Calculations on Fe_Mg in Mg2AgAlS4 (space group #121) (1 in 16) with HSE06 hybrid DFT yield a unit-cell parameter a of 5.716 angstrom, a cell length c of 10.77 angstrom, an average distance from the dopant site to its 4 nearest neighbors of 2.389 angstrom and a lattice volume change on a per-atom basis of -0.295 %.

Calculations on Ti4Mn16AlGa3 (space group #215) with vdW-DF2 (remark: doubtful: it includes the strain energy of another functional's geometry) yield a ΔH_mix relative to TiMn4Al (F-43m) and TiMn4Ga (F-43m) of -25.44 meV atom⁻¹.

With HISS, we obtain for Pd_Cu in La3Cu2Zn7 (space group #12) (1 in 6) a near-Fermi-level density of states (DOS, window half-width ≈ 0.4 eV) of 0.482 states/eV per atom.

Calculations on ZrAuGa (space group #62) with N12 yield a calculated electronic band gap of 0.00 eV.

Calculations on Cd2Sn2PSb3 (space group #5) with PBEsol+D3(BJ) (remark: doubtful: it includes the strain energy of another functional's geometry) yield a formation energy of 0.07 eV atom⁻¹.

Calculations on Al_Co^× (site 1 of 2) in Ru2Co3NiAl6 (space group #47) (24-atom cell, from the pure elements) with HSE06 hybrid DFT (remark: doubtful: it includes the strain energy of another functional's geometry) yield an E_form of -0.14 eV.

Calculations on the Zr3Cr2N5 (100) surface (space group #12) (17.5 Å film) with HSE06 hybrid DFT yield a near-Fermi-level density of states (DOS, window half-width ≈ 0.2 eV) of 0.177 states/eV per atom, a spin polarization near the Fermi level of -51.43 % and a maximum local spin moment of 2.951 Bohr magnetons.

Calculations on CrFe4Ir4 (space group #139) with mBEEF (remark: doubtful: it includes the strain energy of another functional's geometry) yield a ΔH_mix relative to Fe5Ir4 (I4/mmm) and Cr5Ir4 (I4/mmm) of 38.07 meV atom⁻¹.